First-principles data

With r²SCAN, we obtain for SrNiCu2Ga4 (space group R-3m) a calculated E$_{g}$ of 0.00 eV.

With HSE, we obtain for MgY$_{6}$Ru$_{5}$ (space group Immm) a calculated E$_{g}$ of 0.00 eV.

With HISS, we obtain for the (001) facet of Ta$_{2}$Cr (space group I4/mmm) (4.8 Å thick film) a calculated E$_{g}$ of 0.00 eV.

With mBEEF, we obtain for ScHfNi (space group Pnma) a calculated E$_{g}$ of 0.00 eV.